DFT results

Task: estimate the transition-state theory on HSE06-D3(BJ)//r2SCAN+rVV10 (no better than guessing on published processes) result for the initial uptake of bis(ethylcyclopentadienyl)ruthenium after the inhibitor bis(dimethylamino)dimethylsilane (100 Pa; a full layer wherever it stays) on model native CuO_x surface (Cu<sub>2</sub>O(100), 5.6 bridge-bonded OH per nm²) relative to a model SiOCH surface (methylated amorphous SiO<sub>2</sub>, 2.8 Si-CH<sub>3</sub> and 1.4 OH per nm²) (precursor partial pressure 10 Pa) (remark: r2SCAN+rVV10 missed its lab check on sticking probabilities; first steps on ideal surfaces, not a film's selectivity; one patch of a glass that a learned potential made; the limits are for a further step that takes 1 s or no time; the slab may have a lower form; this approach missed its lab check on selectivity; uptake on SiOCH may be too high; uptake on oxidised Cu is rough).
Answer: lower bound of log10 of the oxidized-Cu-to-SiOCH uptake-rate ratio at 150 °C 19.0 and upper limit of log10 of the uptake rate on oxidized Cu over that on SiOCH at 150 °C 28.1